1. AuKBrI (space group R3m, no. 160), under 1.5 GPa pressure: PET-OMAD-S (machine-learned potential) volume 30.0 Å³ per atom